Simulation summary

[r2SCAN+rVV10 with HSE06 band edges] Fm-3m NiSi2(111) on F-43m BAs(111)A, fit 3 (remark: this method failed a lab check: a barrier's change between two metals on one substrate): n-type Schottky barrier = 1.38 eV, p-type Schottky barrier = 0.377 eV
[r2SCAN+rVV10 with HSE06 band edges] P63/mmc Ti(0001) on I41/a CaWO4(112), fit 3 (remark: this method failed a lab check: a barrier's change between two metals on one substrate): n-type Schottky barrier = 0.779 eV, p-type Schottky barrier = 4.80 eV
[r2SCAN+rVV10 with HSE06 band edges] V(110) on ZrO2(111) (baddeleyite structure): n-type Schottky barrier = 0.955 eV
[r2SCAN+rVV10 with HSE06 band edges] Al (111) [Fm3̄m]/LaOBr (001) [P4/nmm] Schottky contact, lattice match 2 (remark: this method failed a lab check: a barrier's change between two metals on one substrate): n-type Schottky barrier = 1.37 eV, p-type Schottky barrier = 3.65 eV
[r2SCAN+rVV10 with HSE06 band edges] Cr₃C₂ (100) [Pnma]/CuAlO₂ (011̄2) [R3̄m] Schottky contact (remark: this method failed a lab check: a barrier's change between two metals on one substrate): n-type Schottky barrier = 1.85 eV, p-type Schottky barrier = 1.65 eV
[r2SCAN+rVV10 with HSE06 band edges] Fm-3m ScSb(100) on 4H SiC(10-10) (remark: this method failed a lab check: a barrier's change between two metals on one substrate): n-type Schottky barrier = 1.56 eV, p-type Schottky barrier = 1.58 eV
[r2SCAN+rVV10 with HSE06 band edges] Ti₂AlN (0001) [P6₃/mmc]/4H SiC (0001)A Schottky contact, lattice match 2 (remark: this method failed a lab check: a barrier's change between two metals on one substrate): n-type Schottky barrier = 1.43 eV, p-type Schottky barrier = 1.71 eV
[r2SCAN+rVV10 with HSE06 band edges] WSi₂ (001) [I4/mmm]/MgO (100) [Fm3̄m] Schottky contact, lattice match 2 (remark: this method failed a lab check: a barrier's change between two metals on one substrate): n-type Schottky barrier = 3.57 eV, p-type Schottky barrier = 3.12 eV